Calculated properties

Q: What does optB88-vdW give for substitutional B on the C site (B_C) in TiSiC2 (No. 115) (1 in 16)?
A: The net spin moment of the cell is 1 μB and the largest spin moment on one atom is 0.247 μB.

Task: estimate the HSE result for substitutional Ge on the In site (Ge_In) (site 1 of 4) in In2Ga2P3As (No. 6) (1 in 8) (remark: doubtful).
Answer: net spin moment of the cell 0.000 μB and largest spin moment on one atom 0.000 μB

Task: estimate the r²SCAN result for a neutral Ag interstitial in KAgHfF6 (P312) (27-atom cell).
Answer: net spin moment of the cell 1 μB and largest spin moment on one atom 0.216 μB

Task: estimate the GGA-PBEsol result for a neutral Cr-site vacancy (V_Cr) in Nb2CrFe3 intermetallic (No. 166) (24-atom cell) (remark: doubtful: two programs disagree under PBEsol).
Answer: net spin moment of the cell 7.755 μB

Task: estimate the GGA-PBEsol result for substitutional Ag on the Ge site (Ag_Ge) in chalcopyrite ZnGeP2 (No. 122) (1 in 8) (remark: doubtful: the moment doesn't fit the electron count, so bands are partly filled on this k-mesh).
Answer: net spin moment of the cell 0.606 μB and largest spin moment on one atom 0.043 μB

Task: estimate the DD-r2SCANH result for substitutional Cr on the Mg site (Cr_Mg) in MgAl2O4 (magnesium aluminum oxide) (No. 141) (1 in 4).
Answer: net spin moment of the cell 4 μB and largest spin moment on one atom 3.748 μB

Q: What does r2SCAN+D3(BJ)-ATM give for substitutional Cl on the O site (Cl_O) (next to 2 Si) in V2Si2O7 (No. 227) (1 in 28)?
A: The net spin moment of the cell is 17 μB and the largest spin moment on one atom is 1.825 μB.

Task: estimate the r2SCAN-L result for a neutral Zn-site vacancy (V_Zn) (site 3 of 3) in CdZn3S3Se (No. 25) (32-atom cell) (remark: doubtful: the moment doesn't fit the electron count, so bands are partly filled on this k-mesh).
Answer: net spin moment of the cell 1.711 μB and largest spin moment on one atom 0.187 μB

Q: What does GGA-PBEsol give for substitutional Cu on the Si site (Cu_Si) in In2Si2O7 (No. 227) (1 in 8)?
A: The net spin moment of the cell is 1 μB and the largest spin moment on one atom is 0.471 μB.

Task: estimate the r²SCAN result for a neutral F-site vacancy (V_F) (site 1 of 2) in PbGe2F6 (No. 12) (36-atom cell).
Answer: net spin moment of the cell 1 μB and largest spin moment on one atom 0.083 μB

Task: estimate the TM result for a neutral Zn-site vacancy (V_Zn) (site 1 of 4) in Hg2Zn4S3Se3 (No. 1) (24-atom cell) (remark: doubtful: the moment doesn't fit the electron count, so bands are partly filled on this k-mesh).
Answer: net spin moment of the cell 0.903 μB and largest spin moment on one atom 0.120 μB

Q: What does TASK give for substitutional As on the Se site (As_Se) (site 2 of 2) in NaCrSe2 (sodium chromium selenide) (No. 160) (1 in 14)?
A: The net spin moment of the cell is 20 μB and the largest spin moment on one atom is 3.486 μB.

Q: What does GGA-PBEsol give for substitutional S on the O site (S_O) in Cs4RuO4 (cesium ruthenium oxide) (No. 87) (1 in 16) (remark: not the ground state)?
A: The net spin moment of the cell is 8 μB and the largest spin moment on one atom is 1.053 μB.

Task: estimate the GGA-PBEsol result for Nb substituting for Ca in CaF2 (Fm-3m) (1 in 8).
Answer: net spin moment of the cell 1 μB and largest spin moment on one atom 0.656 μB

Task: estimate the optB88-vdW result for substitutional Sb on the Sn site (Sb_Sn) (site 1 of 2) in ZrSnS3Se (No. 156) (1 in 6) (remark: doubtful).
Answer: net spin moment of the cell 0.110 μB and largest spin moment on one atom 0.016 μB

Q: What does r²SCAN give for Se substituting for Bi in Bi2Si3O9 (P63/m) (1 in 4)?
A: The net spin moment of the cell is 1 μB and the largest spin moment on one atom is 0.302 μB.

Q: What does vdW-DF-cx give for substitutional Cd on the vanadium site (Cd_V) in TiVCl6 (titanium vanadium chloride) (No. 12) (1 in 4)?
A: The net spin moment of the cell is 3 μB and the largest spin moment on one atom is 2.308 μB.

Q: What does GGA-PBEsol give for substitutional F on the O site (F_O) (site 5 of 5) in H2CuSeO5 (No. 2) (1 in 20)?
A: The net spin moment of the cell is 3 μB and the largest spin moment on one atom is 0.636 μB.

Task: estimate the GGA-PBEsol result for a neutral interstitial Li atom (Li_i) in RbMgBiCl6 (rubidium magnesium bismuth chloride) (No. 149) (27-atom cell).
Answer: net spin moment of the cell 1 μB and largest spin moment on one atom 0.316 μB

Task: estimate the AK13 result for substitutional Si on the P site (Si_P) in CuP2O4H4 (No. 14) (12.5% Si).
Answer: net spin moment of the cell 3.001 μB and largest spin moment on one atom 0.729 μB

Task: estimate the optB88-vdW result for substitutional Mn on the Cu site (Mn_Cu) in Na5CuO2S (No. 123) (1 in 4).
Answer: net spin moment of the cell 4 μB and largest spin moment on one atom 3.876 μB

Q: What does LDA give for P substituting for S (site 1 of 2) in GaSH (P1) (1 in 8) (remark: doubtful: the moment doesn't fit the electron count, so bands are partly filled on this k-mesh)?
A: The net spin moment of the cell is 0.886 μB and the largest spin moment on one atom is 0.164 μB.

Q: What does sX-LDA give for a neutral As vacancy (site 1 of 2) in Ga6PAs5 (P31m) (36-atom cell)?
A: The net spin moment of the cell is 1 μB and the largest spin moment on one atom is 0.065 μB.

Q: What does LDA give for substitutional Cl on the Se site (Cl_Se) in Cu2HgGeS2Se2 (No. 5) (1 in 8) (remark: doubtful: the moment doesn't fit the electron count, so bands are partly filled on this k-mesh)?
A: The net spin moment of the cell is 0.744 μB and the largest spin moment on one atom is 0.200 μB.

Q: What does PBEsol+D3(BJ) give for B substituting for Si in Li2CdSiO4 (Pmn21) (1 in 4)?
A: The net spin moment of the cell is 1 μB and the largest spin moment on one atom is 0.264 μB.

Task: estimate the GGA-PBEsol result for substitutional Mn on the Sn site (Mn_Sn) in Sn6SiO8 (No. 216) (16.7% Mn).
Answer: net spin moment of the cell 5 μB and largest spin moment on one atom 3.947 μB

Q: What does HLE16 give for substitutional Hf on the Y site (Hf_Y) in a sheet of YI3 (yttrium iodide) (1 in 8)?
A: The net spin moment of the cell is 1 μB and the largest spin moment on one atom is 0.913 μB.

Q: What does HSE give for Cs4In2SeCl9 (No. 139) (middle pair)?
A: The net spin moment of the cell is 2 μB and the largest spin moment on one atom is 0.628 μB.

Task: estimate the GGA-PBEsol result for a neutral P-site vacancy (V_P) in NaAlPH (No. 186) (72-atom cell) (remark: doubtful).
Answer: net spin moment of the cell 0.500 μB and largest spin moment on one atom 0.013 μB

Task: estimate the HSE result for substitutional Mn on the Cu site (Mn_Cu) (site 2 of 2) in enargite-type Cu3PSe4 (1 in 12).
Answer: net spin moment of the cell 4 μB and largest spin moment on one atom 4.314 μB

Task: estimate the r²SCAN result for P substituting for S in Ac2SH4 (R-3m) (1 in 7).
Answer: net spin moment of the cell 1 μB and largest spin moment on one atom 0.595 μB

Q: What does PBEsol+SOC give for substitutional Ir on the Si site (Ir_Si) in low cristobalite (SiO2) (1 in 8) (remark: doubtful: the moment doesn't fit the electron count, so bands are partly filled on this k-mesh)?
A: The net spin moment of the cell is 2.75 μB, the largest spin moment on one atom is 1.611 μB and the largest orbital moment on one atom, in size is 0.373 μB.